| Compound | System | Theory | Remark | E_mix (reference: Hf2ZrS5Te and Hf2ZrSe5Te sheets of the same type) [meV/atom] |
|---|---|---|---|---|
| ZrHf2Se4STe | two-dimensional structure | DFT (PBE) | - | 1.594 |
| ZrHf2Se3S2Te | two-dimensional structure | DFT (LDA) | doubtful: it includes the strain energy of another functional's geometry | -2.739 |